Formula & Symmetry & System & Theory & Remark & Result \\
\hline
strontium hafnate & Cmcm, orthorhombic & Er on the Sr site (8-fold site), doped with 12.5% erbium & DFT (PBEsol) & - & cell parameter a 8.065 Å; length of lattice vector b 8.160 Å; cell parameter along the c axis 8.167 Å; mean dopant–neighbour distance over the 8 closest atoms 2.665 Å; relative change in volume per atom -0.544 % \\
Rb2K4SbBi & P-6m2, hexagonal & Cs on the Rb site (next to 3 Bi and 6 K), sublattice concentration 1/6 & r2SCAN meta-GGA & - & cell parameter a 6.363 Å; cell parameter along the c axis 10.78 Å; mean dopant–neighbour distance over the 9 closest atoms 4.016 Å; relative change in volume per atom 1.166 % \\
Sc3TiIr4 & P4/mmm, tetragonal & - & r2SCAN meta-GGA & - & cell parameter a 3.109 Å; cell parameter along the c axis 13.43 Å \\
dicobalt silicide & Pnma, orthorhombic & Ge on the Co site (site 1 of 2), sublattice concentration 1/16 & DFT (PBEsol) & - & cell parameter a 4.806 Å; length of lattice vector b 3.691 Å; cell parameter along the c axis 7.064 Å; mean dopant–neighbour distance over the 13 closest atoms 2.543 Å; relative change in volume per atom 1.847 % \\
GaAl5N3P3 & P3m1 & Si substituting for Ga, 1 in 4 & r2SCAN meta-GGA & - & cell parameter a 3.468 Å; cell parameter along the c axis 17.18 Å; mean dopant–neighbour distance over the 4 closest atoms 2.208 Å; relative change in volume per atom -0.387 % \\
Tl5HgNb2S8 & I-4m2, tetragonal & pair in the far arrangement & DFT (PBEsol) & - & cell parameter a 10.80 Å; cell parameter along the c axis 14.50 Å; closest separation of the Hg atom pair 6.505 Å \\
CuCNS & P6_3mc, hexagonal & Ga on the Cu site, sublattice concentration 1/8 & r2SCAN meta-GGA & - & cell parameter a 3.814 Å; cell parameter along the c axis 11.00 Å; avg. dopant–NN distance 2.163 Å; relative change in volume per atom 2.135 % \\
stannite-type Cu2ZnGeTe4 & - & Ta on the Ge site, sublattice concentration 1/4 & r2SCAN meta-GGA & - & cell parameter a 6.057 Å; cell parameter along the c axis 11.97 Å; mean dopant–neighbour distance over the 4 closest atoms 2.657 Å; relative change in volume per atom 0.824 % \\
Zr4Bi2Sb & I-42d, tetragonal & Sn on the Sb site, sublattice concentration 1/4 & r2SCAN meta-GGA & - & cell parameter a 8.753 Å; cell parameter along the c axis 8.798 Å; mean dopant–neighbour distance over the 8 closest atoms 3.001 Å; relative change in volume per atom 0.011 % \\
Ba2CoPtO6 & Fm-3m, cubic & Cd on the Co site, sublattice concentration 1/4 & r2SCAN meta-GGA & not the ground state & cell parameter a 8.101 Å; mean dopant–neighbour distance over the 6 closest atoms 2.143 Å; relative change in volume per atom 3.477 % \\
Ga7As5Sb2 & Cm, monoclinic & - & r2SCAN meta-GGA & - & cell parameter a 7.110 Å; length of lattice vector b 4.106 Å; cell parameter along the c axis 23.59 Å \\
La6IrCoPt2 & R3, rhombohedral & Y on the La site (site 2 of 2), sublattice concentration 1/24 & r2SCAN meta-GGA & - & cell parameter a 7.257 Å; mean dopant–neighbour distance over the 4 closest atoms 2.861 Å; relative change in volume per atom -0.661 % \\
layered hexagonal MgMoN2 & - & Au on the Mo site, sublattice concentration 1/8 & r2SCAN meta-GGA & - & cell parameter a 2.947 Å; cell parameter along the c axis 10.54 Å; mean dopant–neighbour distance over the 6 closest atoms 2.309 Å; relative change in volume per atom 2.757 % \\
Ti4VC2N3 & R3m, rhombohedral & - & r2SCAN meta-GGA & - & cell parameter a 2.998 Å; cell parameter along the c axis 36.69 Å \\
CdHg3Se4 & Pmn21 & - & r2SCAN meta-GGA & - & cell parameter a 8.726 Å; length of lattice vector b 7.555 Å; cell parameter along the c axis 7.139 Å \\
MgCu2-type BaPt2 & - & Fe on the Pt site, sublattice concentration 1/16 & r2SCAN meta-GGA & - & cell parameter a 7.993 Å; mean dopant–neighbour distance over the 6 closest atoms 2.712 Å; relative change in volume per atom 0.114 % \\